First-principles data

Formula	Space group	Method	Orbital moments (spins along c, Cr) [μB]	Orbital moments (spins along a, Cr) [μB]
HfCrP	Pnma	r²SCAN+SOC	-0.005	-0.002